We ran r²SCAN on an O atom (bonded to 2 In and 2 Zn; 3.68 Å from the defect) at an O vacancy holding one H (charge +1; as H on metal; the missing O was bonded to 1 In, 1 Ga and 1 Zn; nearest metals Ga at 1.5 Å, Zn at 2.4 Å, In at 3.3 Å, Zn at 3.4 Å and Zn at 3.4 Å) in low-density a-InGaZnO$_4$ (ρ = 5.24 g/cm³) (remark: not checked against measurements; a learned potential made the glass; without the cell's charged background, about 0.2 eV higher per unit of positive charge; with the core hole its sign may differ) and found that its initial-state O 1s binding-energy shift (relative to its element's mean in the defect-free film) is -0.05 eV and its initial-state O 1s binding-energy shift (relative to the same atom without the defect) is 0.15 eV.